Within rVV10, SnCs₂BrCl₃I₂ in Fmm2 (remark: doubtful: it includes the strain energy of another functional's geometry) is found to have an E_mix (ref. Cs₂SnBr₄I₂ and Cs₂SnCl₄I₂, both I4/mmm) of 3.414 meV/atom.

Within r²SCAN+D3(BJ)-ATM+SOC, SnCs₂Br₂Cl₂I₂ in Fmmm is found to have an E_mix (ref. Cs₂SnBr₄I₂ and Cs₂SnCl₄I₂, both I4/mmm) of 3.390 meV/atom.

SnCs₂Br₃ClI₂ in Fmm2 was studied in r²SCAN+D3(BJ)-ATM+SOC, where its E_mix (ref. Cs₂SnBr₄I₂ and Cs₂SnCl₄I₂, both I4/mmm) equals 2.265 meV/atom.